{"compound": "Hf₂SrBaO₆", "space_group": "P4/mmm", "system": "-0.5% biaxial strain in the (001) plane", "method": "PBE", "calculated smallest valence-to-conduction band gap at the same k-point [eV]": 3.753}